First-principles data

Task: estimate the RPBE//rev-vdW-DF2 result for the reaction CoH(tmeda)Cl* → Co(tmeda)Cl* + H* on Al/Co-terminated CoAl(110) (tmeda: tetramethylethylenediamine) (remark: this method puts whole depositions too far uphill; the program warned about an electronic state).
Answer: reaction energy (each species adsorbed separately) 0.01 eV